GaN(0001), with three Cl for every four top Ga atoms, one impact of a neutral 35 eV Ar atom, incident along the normal, aimed at a point 0.1 Å from the middle of the widest gap between the top atoms, on a line that passes 0.89 Å from Ga 0.1 Å below the top and 0.96 Å from N 0.7 Å below the top, slab at 0 K, depths below the host's highest atom, negative above it
functional: r2SCAN molecular dynamics
remark: one trajectory, not a mean
instantaneous projectile kinetic energy (t = 33.3 fs): 14.05 eV
instantaneous projectile kinetic energy (t = 65 fs): 2.74 eV
instantaneous projectile kinetic energy (t = 123.8 fs): 2.16 eV
instantaneous projectile kinetic energy (t = 181.5 fs): 2.59 eV
instantaneous projectile kinetic energy (t = 219.3 fs): 2.61 eV